At the HSE06 level, H interstitial in an amorphous Ga-Zn mixed oxide (Ga:Zn = 2:1 by moles of metal) (S7 (168-atom structural model)) (remark: a learned potential made the glass; the activation energy is too high, to judge by measurements) shows an activation energy for long-range migration out of the deepest trap site, charge +1 of 1.05 eV.
At the r2SCAN level, H interstitial in an amorphous Sn-Zn mixed oxide (Sn:Zn = 1:2 by moles of metal) (S5 (154-atom structural model)) (remark: a learned potential made the glass; the activation energy is too high, to judge by measurements on In-Ga-Zn oxides) shows an activation energy for long-range migration out of the deepest trap site, charge +1 of 1.14 eV.
According to r2SCAN, an O vacancy in amorphous Ga-Zn oxide (Ga:Zn = 5:1) (174-atom sample no. 5) (remark: a learned potential made the glass; not checked against measurements; corrected for the glass's own relaxation) has an activation energy for long-range migration out of the deepest trap site, charge +2 of 1.48 eV.
At the DD-PBE0 level, interstitial hydrogen in amorphous indium–gallium–tin–zinc oxide, In:Ga:Sn:Zn = 2:1:1:2 (S3 (145-atom structural model)) (remark: a learned potential made the glass; the activation energy is too high, to judge by measurements on In-Ga-Zn oxides) shows an activation energy for long-range migration out of the deepest trap site, charge +1 of 1.08 eV.